Simulation summary

Within PET-OMat-S (machine-learned potential), GaY₄Zn₃ [R-3m] is found to have a Hill shear modulus of 34.71 GPa, a VRH Young's modulus of 86.79 GPa, a C11 of 111.5 GPa, a C12 of 34.74 GPa, a C13 of 27.28 GPa and a C33 of 119.8 GPa. B₄Mo₃V [Pm] was studied in SevenNet-0 (machine-learned potential), where its Hill shear modulus equals 81.18 GPa, its VRH Young's modulus equals 223.1 GPa, its maximum zone-centre vibrational frequency of the computational cell equals 619.1 cm-1, its energy relative to the composition-weighted average of VB and MoB in their Pnma forms equals 23.73 meV per atom, its ν_VRH equals 0.374 and its polycrystalline longitudinal sound velocity equals 7.184 km/s. Al₃InSe₄ [Cm] was studied in rev-vdW-DF2, where its Hill shear modulus equals 17.05 GPa, its VRH Young's modulus equals 42.65 GPa, its maximum zone-centre vibrational frequency of the computational cell equals 423.3 cm-1, its energy relative to the composition-weighted average of InSe and AlSe in their R3m forms equals 4.742 meV per atom and its ν_VRH equals 0.251. Cd₃KLiO₄ [Cm] was studied in DFT (PBEsol), where its Hill shear modulus equals 26.18 GPa, its VRH Young's modulus equals 70.11 GPa and its ν_VRH equals 0.339. Within MACE-MPA-0 (machine-learned potential), AgAuCuIn₃ [C2/m] is found to have a Hill shear modulus of 6.90 GPa, a VRH Young's modulus of 19.97 GPa, a ν_VRH of 0.446, a polycrystalline longitudinal sound velocity of 2.717 km/s, a speed of sound (shear waves, polycrystal) of 0.848 km/s and a Debye temperature from elastic constants of 105.0 K. Within r2SCAN+rVV10, Cl₆LiMn₂Na [R3] is found to have a Hill shear modulus of 14.85 GPa, a VRH Young's modulus of 39.07 GPa, a maximum zone-centre vibrational frequency of the computational cell of 260.9 cm-1, a maximum spin magnetic moment on a single atom of 4.564 μ_B, a M_orb for the most magnetic atomic species of 0.001 μ_B and an energy relative to the composition-weighted average of NaMnCl₃ and LiMnCl₃ in their R-3 forms of 4.224 meV per atom. Within PET-OMAD-S (machine-learned potential), CHf₂N₂Nb₂ [Imm2] is found to have a Hill shear modulus of 128.3 GPa, a VRH Young's modulus of 324.3 GPa, a ν_VRH of 0.264, a polycrystalline longitudinal sound velocity of 6.025 km/s, a speed of sound (shear waves, polycrystal) of 3.414 km/s and a Debye temperature from elastic constants of 486.2 K. Within PET-OMAD-S (machine-learned potential), Bi₄HfNbSi₄Zr₂ [I4mm] is found to have a Hill shear modulus of 67.46 GPa, a VRH Young's modulus of 167.0 GPa, a maximum zone-centre vibrational frequency of the computational cell of 319.7 cm-1, an energy relative to the composition-weighted average of ZrNbSi₂Bi₂ and ZrHfSi₂Bi₂ in their P4mm forms of 4.435 meV per atom, a ν_VRH of 0.238 and a polycrystalline longitudinal sound velocity of 4.544 km/s. Nb₂Ru [P-3m1] was studied in PET-OMat-S (machine-learned potential), where its Hill shear modulus equals 83.18 GPa, its VRH Young's modulus equals 220.5 GPa, its C11 equals 314.5 GPa, its C12 equals 153.1 GPa, its C13 equals 162.8 GPa and its C33 equals 309.5 GPa. Within SevenNet-l3i5 (machine-learned potential), FKO₄Se [P-1] is found to have a Hill shear modulus of 6.76 GPa, a VRH Young's modulus of 17.55 GPa, a maximum zone-centre vibrational frequency of the computational cell of 904.5 cm-1, a ν_VRH of 0.298, a polycrystalline longitudinal sound velocity of 2.879 km/s and a speed of sound (shear waves, polycrystal) of 1.545 km/s. PtSr₂Zn [P2₁/m] was studied in SevenNet-0 (machine-learned potential), where its Hill shear modulus equals 11.72 GPa, its VRH Young's modulus equals 31.55 GPa, its ν_VRH equals 0.346, its polycrystalline longitudinal sound velocity equals 2.821 km/s, its speed of sound (shear waves, polycrystal) equals 1.370 km/s and its Debye temperature from elastic constants equals 149.2 K. Within SevenNet-l3i5 (machine-learned potential), Ni₃P₄PdTiZr₂ [Pm] is found to have a Hill shear modulus of 61.47 GPa, a VRH Young's modulus of 161.8 GPa, a maximum zone-centre vibrational frequency of the computational cell of 380.6 cm-1, an energy relative to the composition-weighted average of Zr₃PdNi₃P₄ and Ti₃PdNi₃P₄ in their Pm forms of 13.50 meV per atom, a ν_VRH of 0.316 and a polycrystalline longitudinal sound velocity of 5.934 km/s.